Simulation summary

Within r²SCAN, monoclinic Al₉BO₁₉Si₂ in Cm is found to have a single-crystal elastic constant C11 of 249 GPa, a single-crystal elastic constant C12 of 119 GPa, a single-crystal elastic constant C13 of 106 GPa, a single-crystal elastic constant C22 of 381 GPa, a single-crystal elastic constant C23 of 138 GPa and a single-crystal elastic constant C33 of 244 GPa. Within r²SCAN, orthorhombic Mo₂Si₅Ti₄ in Ibam is found to have a single-crystal elastic constant C11 of 367 GPa, a single-crystal elastic constant C12 of 128 GPa, a single-crystal elastic constant C13 of 83.4 GPa, a single-crystal elastic constant C22 of 369 GPa, a single-crystal elastic constant C23 of 92.3 GPa and a single-crystal elastic constant C33 of 314 GPa. Within r²SCAN, tetragonal AlCuS₄Zn₂ in I4̄2m is found to have a single-crystal elastic constant C11 of 112 GPa, a single-crystal elastic constant C12 of 66.5 GPa, a single-crystal elastic constant C13 of 68.6 GPa, a single-crystal elastic constant C33 of 115 GPa, a single-crystal elastic constant C44 of 51.3 GPa and a single-crystal elastic constant C66 of 51.1 GPa. Within r²SCAN, orthorhombic B₆NbTi₄ in Cmmm is found to have a single-crystal elastic constant C11 of 580 GPa, a single-crystal elastic constant C12 of 69.6 GPa, a single-crystal elastic constant C13 of 109 GPa, a single-crystal elastic constant C22 of 489 GPa, a single-crystal elastic constant C23 of 130 GPa and a single-crystal elastic constant C33 of 441 GPa.